## Rb2SiSb2 in Ibam, -0.5% biaxial strain in the (010) plane
SOGGA results
calculated band gap: 0.54 eV

## GaIn₃Co₈Fe₄ in No. 221
DFT-PBEsol results
calculated band gap: 0.00 eV

## CrGa in P21
TM results
calculated band gap: 0.00 eV

## NiTa₃O₈ in No. 8
PBEsol+DMFT results
calculated band gap: 0.00 eV

## TiZrK₂O₆ in No. 8, uniaxial [100] strain of +1.6%, laterally clamped
DFT-HSE06 results
calculated band gap: 3.81 eV

## cubic TaPb₂ScO₆ in No. 225
DFT (LDA) results
calculated band gap: 2.47 eV

## yttrium platinum borocarbide (YPt₂B₂C) in No. 139, +1% uniaxial strain parallel to [001]
rev-vdW-DF2 results
calculated band gap: 0.00 eV
experiment: unstrained YPt2B2C (LuNi2B2C type, I4/mmm): band gap 0 eV (a metal, no gap)

## HfCrCN in No. 119
GAM results
calculated band gap: 0.00 eV

## Sn₂Al₂BaO₈ in No. 147
GW (G0W0@PBEsol) results
calculated band gap: 4.97 eV

## SnCuGeO₅ in No. 15, using the CdSnGeO₅ cell parameters
DFT-HSE06 results
calculated band gap: 2.57 eV

## Ba2NiZn3Si2 in P3m1
r2SCAN+rVV10 results
calculated band gap: 0.00 eV

## TaLiTe₂ in No. 194
MN12-SX results
calculated band gap: 1.03 eV